First-principles data

Compound	Space group	System	Method	Remark	Result	observed
monoclinic Hf2Zr2FeNiAs2	Pm, #6	-	PET-OMat-S (machine-learned potential)	-	cell volume per atom 17.6 Å³ per atom	-
trigonal V3Mo2Cr4	P-3m1, #164	(10-10)-oriented surface, t_film = 3.6 Å	GGA-PBEsol	-	surface formation energy 3.39 J m-2	-
tetragonal BaCaNi2Si2	P4mm, #99	Cu atom occupying a Ni lattice site, 1 out of 8	r2SCAN meta-GGA	-	DOS within ~0.4 eV of EF 0.641 states/eV per atom	-
orthorhombic Sc3As2S	Immm, #71	(001)-oriented surface, t_film = 11.3 Å	mBEEF	-	vacuum work function 4.12 eV	-
hexagonal Ti3ZnC2	P63/mmc, #194	neutral C vacancy, 48-site supercell, all Δμ = 0 relative to the elemental phases	r2SCAN meta-GGA	-	ΔEf 2.70 eV	-
LaO2	Immm	-	BLYP	doubtful: it includes the strain energy of another functional's geometry	formation energy -3.02 eV/atom	-
Sn3P4	R-3m	-	GGA-PBEsol	-	DOS within ~0.4 eV of EF 0.299 states/eV per atom	-
copper	-	substitutional Cd, 1 out of 27	PET-OMat-S (machine-learned potential)	-	substitution energy E_sub 0.54 eV	-
rhombohedral Rh3Co4	R3m, #160	-	MACE-MPA-0 (machine-learned potential)	-	bulk modulus B 221 GPa	-
orthorhombic SrCaPd2Ag2	Imm2, #44	-	HSE12	-	calculated band gap 0.00 eV	-
In2Se2S3	C2/m	-	r2SCAN+D3(BJ)	-	hole effective mass mh* harmonically averaged over directions 0.371 m₀	-
Ga4NP3	R3m	Sb substituting for P (site 2 of 3), 1 in 12	LC-ωPBE	-	calculated HOMO-LUMO gap 0.000 eV	-
orthorhombic Ga3AlP2As2	Amm2, #38	neutral native As interstitial, periodic cell with 32 atoms	r2SCAN meta-GGA	-	M_tot per cell 1 μB; maximum site-projected spin moment 0.184 μB	-
HfTi7Al2N6	P3m1	-	HSE06 hybrid DFT	-	formation energy -1.54 eV/atom	-
Sn2SiSe3S	Cm	-	r2SCAN meta-GGA	-	electron effective mass m* 0.57 m₀	-
pyrite platinum pernitride	-	Ru atom occupying a Pt lattice site, 1 out of 8	SCAN	doubtful: the moment doesn't fit the electron count, so bands are partly filled on this k-mesh	calculated widest DOS gap near the Fermi level EF 0.650 eV; calculated HOMO-LUMO gap 0.000 eV	-
monoclinic CaPtSi	P21/c, #14	-	PET-MAD-S 1.6 (machine-learned potential)	-	cell volume per atom 20.2 Å³ per atom	-
monoclinic Cd3Hg4ZnS8	Pm, #6	neutral S vacancy (site 3 of 8), periodic cell with 32 atoms	GGA-PBEsol	-	calculated widest DOS gap near the Fermi level EF 0.899 eV; calculated HOMO-LUMO gap 0.899 eV	-
Ga5AlN3Sb3	Cm	(010) surface, 11.1 Å film	GGA-PBEsol	-	surface formation energy 0.37 J m-2	-
orthorhombic CsAuTe	Pmma, #51	(001)-oriented surface, t_film = 7.3 Å	HSE06 hybrid DFT	-	calculated smallest direct gap 1.942 eV	-
trigonal PtCu4Ga	P-3m1, #164	-	SevenNet-l3i5 (machine-learned potential)	-	cell volume per atom 13.0 Å³ per atom	-
hexagonal Au2Ag7	P-62m, #189	(10-10)-oriented surface, t_film = 13.7 Å	r2SCAN meta-GGA	-	average nearest-neighbor distance 2.800 Å; film thickness (nucleus to nucleus) 11.68 Å; minimum nearest-neighbour distance 2.759 Å	-
trigonal Ti8Ga4CN3	P-3m1, #164	Al atom occupying a Ga lattice site (site 1 of 2), doped with 8.33% aluminum	LAK	-	DOS within ~0.4 eV of EF 0.396 states/eV per atom	-
MoSi2-type Au2Al	-	(100)-oriented surface, t_film = 11.7 Å	HISS	-	calculated band gap 0.00 eV	bulk Au2Al (phase not stated): band gap 0 eV (metallic, no gap)